Calculated properties

RPBE predicts that interfacial diffusion of B at the Cu(111)/TaN(0001) coincidence interface with Ta-terminated WC-type TaN (4:3 supercell match, relative rotation 30°, with the strain (-0.6% and -0.6%) applied to TaN) (remark: the same calculation in r2SCAN missed its lab check; an idealized interface) has an energy difference between substitutional B and the most stable state of B there of 0.38 eV and an energy difference between interstitial B and the most stable state of B there of 0.00 eV.
PBEsol predicts that B diffusion along the Σ5(310)[001] STGB in fcc Cu (remark: the same calculation in r2SCAN missed its lab check) has an energy difference between substitutional B and the most stable state of B there of 0.83 eV and an energy difference between interstitial B and the most stable state of B there of 0.00 eV.
PBEsol gives diffusion of B along the Σ9 (221)[1-10] symmetric tilt grain boundary of fcc Rh (remark: the same calculation in r2SCAN missed its lab check) an energy difference between substitutional B and the most stable state of B there of 1.23 eV and an energy difference between interstitial B and the most stable state of B there of 0.00 eV.
PBEsol predicts that B diffusion along the coincident-site Mo(110)/TiN(111) heterointerface (Ti-terminated TiN) (14:13 supercell match, relative rotation 0.8°, with the strain (0.2% and -2.7%) applied to TiN) (remark: the same calculation in r2SCAN missed its lab check; an idealized interface) has an energy difference between substitutional B and the most stable state of B there of 1.36 eV and an energy difference between interstitial B and the most stable state of B there of 0.00 eV.
RPBE gives B diffusion in the W bulk (remark: the same calculation in r2SCAN missed its lab check) an energy difference between substitutional B and the most stable state of B there of 0.55 eV and an energy difference between interstitial B and the most stable state of B there of 0.00 eV.
r2SCAN predicts that B diffusion along the Σ5 (001) twist grain boundary in bcc Mo (remark: this method missed its lab check) has an energy difference between substitutional B and the most stable state of B there of 0.86 eV and an energy difference between interstitial B and the most stable state of B there of 0.00 eV.
RPBE predicts that B diffusion along the coincidence interface of Ru(0001) with Si-terminated 3C-SiC(111) (4:3 supercell match, relative rotation 30°, with the strain (1.4% and 1.4%) applied to SiC) (remark: the same calculation in r2SCAN missed its lab check; an idealized interface) has an energy difference between substitutional B and the most stable state of B there of 1.44 eV and an energy difference between interstitial B and the most stable state of B there of 0.00 eV.